Computed values

According to r2SCAN meta-GGA, BaSr2MoSe6 (P2) has an atomic volume of 29.8 Å³/atom.
At the r2SCAN meta-GGA level, In5C3 (P2) shows an atomic volume of 20.9 Å³/atom.